{"compound": "a-Si3N4 with 4.3 NH2/nm² and 4.3 NH/nm²", "system": "reaction [C5HF6O2]* + RuO4 → [C5HF6O2]O2RuO2* at a full inhibitor layer of hexafluoroacetylacetone (enol) (bound by Hhfac + NH2* → C5HO2F6* + NH3; 1.7 per nm²), less one molecule per cell,, 1.16 nm² supercell", "method": "r2SCAN+rVV10", "remark": "not checked against measurements; its edge-sharing tetrahedra may be unusually reactive; one patch of a glass that a learned potential made; the slab has a lower form", "ΔE_TS (vs. separated reactants) [eV]": -0.08, "E_TS − E_IS, with the adsorbed state as initial state (IS) [eV]": 0.71, "final-state energy with products adsorbed, relative to reactants at infinite separation [eV]": -1.50}
{"compound": "clean (0001) facet of Ru", "system": "reaction Ta(NMe2)5 → C10H29N5Ta* + H* (by C-H scission; Ta(NMe2)5 = pentakis(dimethylamido)tantalum) at a full inhibitor layer of aniline (bound by aniline → C6H6N* + ½ H2; 1.9 per nm²), less one molecule per cell,, 1.57 nm² supercell", "method": "rev-vdW-DF2//r2SCAN+rVV10", "remark": "not checked against measurements", "ΔE_TS (vs. separated reactants) [eV]": -0.58, "E_TS − E_IS, with the adsorbed state as initial state (IS) [eV]": 0.50, "E_TS(inhibited) − E_TS(uninhibited), each at its best site [eV]": 0.88, "final-state energy with products adsorbed, relative to reactants at infinite separation [eV]": -1.44}
{"compound": "a-Al2O3 with an OH site density of 7.2 sites/nm²", "system": "reaction [C5H7O2]* + WCl5 → Cl* + [C5H7O2]WCl4* at a full inhibitor layer of acetylacetone (enol) (bound by Hacac + OH* → C5H7O2* + H2O; 3.6 per nm²), less one molecule per cell,, 1.11 nm² supercell", "method": "r2SCAN+rVV10", "remark": "not checked against measurements; a surface atom is drawn up, over an unknown barrier; from a constrained structure, not a true saddle; one patch of a glass that a learned potential made; the slab has a lower form", "ΔE_TS (vs. separated reactants) [eV]": -0.91, "E_TS − E_IS, with the adsorbed state as initial state (IS) [eV]": 0.40}
{"compound": "amorphous HfO2 with 6.7 OH per nm²", "system": "reaction O-H* + Ru(EtCp)2 → O-Ru(EtCp)* + EtCpH (Ru(EtCp)2 = bis(ethylcyclopentadienyl)ruthenium) at a full inhibitor layer of bis(dimethylamino)dimethylsilane (bound by SiMe2(NMe2)2 + H* → SiC4H12N* + C2H7N; 1.7 per nm²), 1.19 nm² cell", "method": "r2SCAN+rVV10", "remark": "not checked against measurements; a surface atom is drawn up, over an unknown barrier; an unconfirmed saddle; one patch of a glass that a learned potential made", "ΔE_TS (vs. separated reactants) [eV]": 3.07, "E_TS − E_IS, with the adsorbed state as initial state (IS) [eV]": 3.86, "E_TS(inhibited) − E_TS(uninhibited), each at its best site [eV]": 2.39}
{"compound": "amorphous SiO2 of low density", "system": "reaction Si-O + HF → Si-F + H-O of one molecule with one Si-O bond, at one 1.62 Å bond picked for a low transition state, with the attacked Si bonded to 4 O, and the leaving O to 2 Si at an angle of 129° to the bond", "method": "PBE0-D3(BJ) on r2SCAN+rVV10 geometries", "remark": "barely checked against measurements; the glass is a bond-switching model; probably about 0.2 eV too low, to judge by coupled cluster on molecules; the attacked bond doesn't fully break", "saddle-point energy (isolated molecule + pristine glass taken as zero) [eV]": 0.49, "E_act with respect to the molecule's most favorable state next to the bond [eV]": 0.81}
{"compound": "clean (111) facet of Cu", "system": "reaction [C6H4N3]* + Ru(tmm)(CO)3 → [C6H4N3]Ru(tmm)(CO)2* + CO (Ru(tmm)(CO)3 = tricarbonyl(trimethylenemethane)ruthenium) at a full inhibitor layer of benzotriazole (bound by benzotriazole → C6H4N3* + ½ H2; 4.7 per nm²), 1.48 nm² supercell", "method": "r2SCAN+rVV10", "remark": "not checked against measurements; from a constrained structure, not a true saddle", "ΔE_TS (vs. separated reactants) [eV]": 3.99, "E_TS − E_IS, with the adsorbed state as initial state (IS) [eV]": 4.44}
{"compound": "clean (110) facet of W", "system": "reaction [C2H3O2]* + Mo(NtBu)2(NMe2)2 → NMe2* + [C2H3O2]Mo(NtBu)2(NMe2)* (Mo(NtBu)2(NMe2)2 = bis(tert-butylimido)bis(dimethylamido)molybdenum) at a full inhibitor layer of acetic acid (bound by AcOH → C2H3O2* + ½ H2; 7.4 per nm²), 1.48 nm² supercell", "method": "optB88-vdW//r2SCAN+rVV10", "remark": "not checked against measurements; from a constrained structure, not a true saddle", "ΔE_TS (vs. separated reactants) [eV]": 6.27, "E_TS − E_IS, with the adsorbed state as initial state (IS) [eV]": 7.16}
{"compound": "clean (110) facet of Mo", "system": "reaction Hf(NMe2)4 → C8H23HfN4* + H* (by C-H scission; Hf(NMe2)4 = tetrakis(dimethylamido)hafnium) at a full inhibitor layer of butylphosphonic acid (bound by BuPO3H2 → PC4H10O3* + ½ H2; 5.9 per nm²), 1.54 nm² supercell", "method": "r2SCAN+rVV10", "remark": "not checked against measurements; a surface atom is drawn up, over an unknown barrier; from a constrained structure, not a true saddle; its electronic state is in doubt; the inhibitors move aside, over an unknown barrier", "ΔE_TS (vs. separated reactants) [eV]": 9.19, "E_TS − E_IS, with the adsorbed state as initial state (IS) [eV]": 9.74, "E_TS(inhibited) − E_TS(uninhibited), each at its best site [eV]": 12.43}